First-principles data

Na2S2O7 (Fmm2); HSE06 hybrid DFT; magnetic moment: 0.0 μB per atom
U₉C₃P₂S₄ (P3̄m1); r2SCAN meta-GGA (remark: the magnetic order is undecided); magnetic moment: 0.7 μB per atom
lead cadmium fluoride (Pb₂CdF₆) (P3̄m1); HSE06 hybrid DFT; magnetic moment: 0.0 μB per atom
manganese selenide (Mn₂Se₃) (Immm); r2SCAN meta-GGA; magnetic moment: 1.6 μB per atom